Computed values

loss of one H atom from adsorbed H2O to the Al/Ni-terminated NiAl(110) surface, leaving OH* and H* by optB88-vdW//rev-vdW-DF2 (remark: not checked against measurements) => surface reaction energy ΔE, each adsorbate in its own cell -0.51 eV
HF + Zn(OH)(OIn(OH)2(H2O))(H2O)2 → InF(OH)2(H2O) + Zn(OH)2(H2O)2 in aqueous solution, undissociated molecules at 1 mol/L in pure water, no explicit solvent by ωB97M-V/SMD//B3LYP-D4 (remark: checked against only a few measurements; the continuum hydrates HF too weakly) => ΔG at 25 °C 15.8 kJ mol⁻¹, electronic reaction energy 47.6 kJ mol⁻¹
single-silanol-terminated (101) surface of α-cristobalite SiO2 with a hydroxyl density of 4.9 nm⁻², etch step (*O)3Ge(OH) + HF(g) + H2O(g) → (*O)3GeF + H2O(g) + H2O(g) (HF replacing OH, with H2O as the proton's relay; Ge in place of the reacting Si atom), 1.63 nm² cell by rev-vdW-DF2//r2SCAN+rVV10 (remark: not checked against measurements) => combined adsorption energy E_ads of both molecules in the pre-reaction complex (negative if favourable) -1.27 eV, energy of reaction for infinitely separated reactants and products -0.07 eV, ΔE_rxn from isolated reactants to adsorbed products (before desorption) -1.10 eV, ΔE_des for removal of both gas-phase products 1.03 eV
gas-phase reaction MoCp2H2 + NH3 → MoCpH2(NH2) + CpH by CCSD(T)//PBE0-D3(BJ) (remark: not checked against measurements; the saddle lies below the separated products; the barrier from the reactants' complex may be much higher) => single-step enthalpy barrier at 298 K from separated reactants 210.7 kJ mol⁻¹
non-crystalline HfF4, ligand transfer F* + BCl3 → Cl* + BFCl2, which hands Cl to a top Hf atom (originally bonded to 6 F), 1.39 nm² cell by transition-state theory on rev-vdW-DF2//r2SCAN+rVV10 (remark: r2SCAN+rVV10 missed its lab check on barriers; a lower path may exist; much of the barrier may be the way back from a partly reacted state; one site of one small amorphous model) => log10 of the rate per vacant site in s⁻¹ for barrier crossing from the gas phase, 1 Torr and 150 °C 2.5, log10 of the rate per vacant site in s⁻¹ for barrier crossing from the gas phase, 1 Torr and 250 °C 2.2, log10 of the rate per vacant site in s⁻¹ for barrier crossing from the gas phase, 1 Torr and 350 °C 2.0
baddeleyite-type HfO2, Ru_{i} defect, charge +1, spin 1/2, about Ci symmetry by r2SCAN on HSE06 geometries => total hafnium spin population -0.01 electrons, total oxygen spin population 0.16 electrons, total ruthenium spin population 0.84 electrons
Ta [Im-3m, cubic], free-standing 2.34 nm thick (110) film, 10 atomic layers, 300 K, current along [1-1-1] by PBEsol + non-self-consistent spin-orbit coupling on rescaled r2SCAN geometries (remark: not checked against measurements) => Sharvin conductance per unit width 42.0 G₀/nm, G_ballistic/A 1.40 ×10¹⁵ S/m², ballistic conductance per area normalized to the bulk value 0.774, fraction of bulk conductivity at the same constant scattering time 0.607
wurtzite GaN with Zn on 25% of the cation sites and Ti on 25% of the cation sites, stress-free, one quasi-random Ga24Zn12Ti12N48 cell, lowest unconstrained path found for polarization reversal in 48 formula units by HSE06 on r2SCAN+rVV10 geometries (remark: not checked against measurements) => activation barrier for ferroelectric switching 82.8 meV per formula unit
a free-standing (001) film of 6 cation layers cut from polar orthorhombic (Pca21) HfO2, polar axis c, 1×2 cell, with 2 × (OH⁻ added on the positive face and H⁺ added on the negative face), doped with 1 Ta for Hf and 1 N for O per 52 Å² cell, dopants in the outermost cation layer at the polarization's positive face by one-shot HSE06 on r2SCAN+rVV10 orbitals and geometries (remark: the same calculation in r2SCAN+rVV10 missed its lab check; includes a lasting rearrangement of the host) => segregation energy from the film's middle (negative if favorable) -1.217 eV per Ta
a-Al2O3 (7.2 OH/nm²), PCl3 adsorbed, 1.11 nm² cell, gas at 10 Pa by transition-state theory on r2SCAN+rVV10 (remark: not checked against measurements; includes a surface proton's move; one patch of a glass that a learned potential made; the slab has a lower form) => log10 of the equilibrium fractional coverage by the intact molecule at 250 °C, ignoring reactions -6.2
baddeleyite (ZrO2), V_{Zr} defect, charge -1, spin 1/2, about C1 symmetry, nucleus: Zr with 7 O at 2.06 to 2.28 Å, 5.8 Å from the atom with the most spin by DD-PBE0 on HSE06 geometries (remark: the state is in doubt) => ⁹¹Zr nuclear quadrupole coupling constant (NQCC) -26.1 MHz, net spin within the atom's Voronoi cell 0.000 electrons
vapor-phase conversion of ZrF4 and Al(C2H5)3 into Zr(C2H5)F3 and Al(C2H5)2F by exchange of ligands by PW6B95-D3(BJ)//ωB97X-D3(BJ) (remark: not checked against measurements) => 298 K reaction enthalpy 12.7 kJ mol⁻¹